First-principles data

Compound; Symmetry; Case; Theory; Remark; Result
rutile GeO2; -; rhodium-on-germanium substitution, defect charge of -1; DFT (r2SCAN); such values missed their lab check; "average initial-state O 1s core-level shift (CLS, binding-energy scale) from pristine bulk for 4 atoms in the shell 2.0 Å from the defect center, lower in value of the shell's 2 environments -0.67 eV; initial-state O 1s core-level binding energy shift relative to the pristine crystal, averaged over 2 atoms at 2.0 Å from the defect center (higher value of 2 inequivalent site types at that distance) -0.46 eV; average change in germanium 2p binding energy from its perfect-crystal value for 2 atoms 2.9 Å from the defect center (initial-state approximation) -0.56 eV; average change in oxygen 1s binding energy from its perfect-crystal value for 4 atoms 3.3 Å from the defect center (initial-state approximation) -0.27 eV; average change in germanium 2p binding energy from its perfect-crystal value for 3 atoms 3.4 Å from the defect center (initial-state approximation) -0.36 eV"
cubic Cu2O; Pn-3m; magnesium-magnesium pair (Mg_Cu–Mg_Cu), defect charge of +2; DFT (r2SCAN); such values missed their lab check; "average change in oxygen 1s binding energy from its perfect-crystal value for 2 atoms 1.6 Å from the defect center (initial-state approximation) 1.08 eV; initial-state O 1s BE shift vs. pristine bulk (one atom at 2.5 Å from the defect center, lower-valued of 2 distinct environments there) 1.13 eV; initial-state ΔE_B(O 1s) w.r.t. perfect crystal (one atom at r = 2.5 Å from defect center, higher-valued of 2 site types at this r) 1.21 eV; O 1s E_B(defective) − E_B(pristine) in the initial-state picture for an atom 3.7 Å from the defect centre 0.42 eV; O 1s E_B(defective) − E_B(pristine) in the initial-state picture for an atom 3.8 Å from the defect centre 0.44 eV"
baddeleyite (ZrO2); -; technetium-on-zirconium substitution, defect charge of +3; DFT (r2SCAN); such values missed their lab check; "initial-state O 1s BE shift vs. pristine bulk (one atom at 1.8 Å from the defect center, lower-valued of 2 distinct environments there) 2.36 eV; initial-state ΔE_B(O 1s) w.r.t. perfect crystal (one atom at r = 1.8 Å from defect center, higher-valued of 2 site types at this r) 2.80 eV; initial-state O 1s BE shift vs. pristine bulk (one atom at 1.9 Å from the defect center, lower-valued of 2 distinct environments there) 1.81 eV; initial-state ΔE_B(O 1s) w.r.t. perfect crystal (one atom at r = 1.9 Å from defect center, higher-valued of 2 site types at this r) 2.06 eV; O 1s E_B(defective) − E_B(pristine) in the initial-state picture for an atom 2.0 Å from the defect centre 1.42 eV; O 1s E_B(defective) − E_B(pristine) in the initial-state picture for an atom 2.2 Å from the defect centre 0.96 eV"
hexagonal La2O3; P-3m1; Hf on La's site next to a vacancy of O, charge +1, on the O site with 6 La at 2.73 Å; DFT (r2SCAN); such values missed their lab check; "initial-state ΔE_B(O 1s) w.r.t. perfect crystal (one atom at r = 3.4 Å from defect center, higher-valued of 2 site types at this r) 0.33 eV; O 1s E_B(defective) − E_B(pristine) in the initial-state picture for an atom 3.6 Å from the defect centre 0.11 eV; O 1s E_B(defective) − E_B(pristine) in the initial-state picture for an atom 4.2 Å from the defect centre 0.07 eV; O 1s E_B(defective) − E_B(pristine) in the initial-state picture for an atom 4.3 Å from the defect centre 0.08 eV"
monoclinic Ga2O3; -; lithium-zirconium pair (Li_Ga–Zr_Ga), net charge -1, at the Ga lattice position having 6 O atoms 1.94 to 2.07 Å away; DFT (r2SCAN); such values missed their lab check; "O 1s E_B(defective) − E_B(pristine) in the initial-state picture for an atom 3.3 Å from the defect centre -1.38 eV; O 1s E_B(defective) − E_B(pristine) in the initial-state picture for an atom 3.4 Å from the defect centre -1.08 eV; O 1s E_B(defective) − E_B(pristine) in the initial-state picture for an atom 3.5 Å from the defect centre -0.15 eV; O 1s E_B(defective) − E_B(pristine) in the initial-state picture for an atom 3.6 Å from the defect centre -0.33 eV"
monoclinic HfO2; P21/c; In on Hf's site next to Ti on Hf's site, charge -1; DFT (r2SCAN); such values missed their lab check; "O 1s E_B(defective) − E_B(pristine) in the initial-state picture for an atom 0.7 Å from the defect centre 0.20 eV; O 1s E_B(defective) − E_B(pristine) in the initial-state picture for an atom 2.3 Å from the defect centre 0.01 eV; initial-state O 1s BE shift vs. pristine bulk (one atom at 2.4 Å from the defect center, lower-valued of 2 distinct environments there) -0.22 eV; initial-state ΔE_B(O 1s) w.r.t. perfect crystal (one atom at r = 2.4 Å from defect center, higher-valued of 2 site types at this r) 0.07 eV; initial-state O 1s BE shift vs. pristine bulk (one atom at 2.9 Å from the defect center, lower-valued of 2 distinct environments there) -0.39 eV; initial-state ΔE_B(O 1s) w.r.t. perfect crystal (one atom at r = 2.9 Å from defect center, higher-valued of 2 site types at this r) -0.25 eV"
corundum (Al2O3); -; carbon-chlorine pair (C_Al–Cl_O), defect charge of 0; DFT (r2SCAN); such values missed their lab check; "initial-state ΔE_B(O 1s) w.r.t. perfect crystal (one atom at r = 2.9 Å from defect center, higher-valued of 2 site types at this r) 0.17 eV; O 1s E_B(defective) − E_B(pristine) in the initial-state picture for an atom 3.3 Å from the defect centre 0.06 eV"
rhombohedral LaAlO3; R-3c; Ca on La's site next to interstitial H, charge 0; DFT (r2SCAN); such values missed their lab check; O 1s E_B(defective) − E_B(pristine) in the initial-state picture for an atom 4.1 Å from the defect centre 0.16 eV
HfZrO4; Pc; scandium-hydrogen pair (Sc_Hf–H_i), polar orthorhombic phase, alternating Hf/Zr (001) layers, charge state -2; DFT (r2SCAN); such values missed their lab check; "initial-state O 1s BE shift vs. pristine bulk (one atom at 3.2 Å from the defect center, lower-valued of 2 distinct environments there) -0.54 eV; initial-state ΔE_B(O 1s) w.r.t. perfect crystal (one atom at r = 3.2 Å from defect center, higher-valued of 2 site types at this r) -0.43 eV; O 1s E_B(defective) − E_B(pristine) in the initial-state picture for an atom 3.3 Å from the defect centre -0.44 eV; initial-state O 1s BE shift vs. pristine bulk (one atom at 3.4 Å from the defect center, lower-valued of 2 distinct environments there) -0.45 eV; initial-state ΔE_B(O 1s) w.r.t. perfect crystal (one atom at r = 3.4 Å from defect center, higher-valued of 2 site types at this r) -0.11 eV"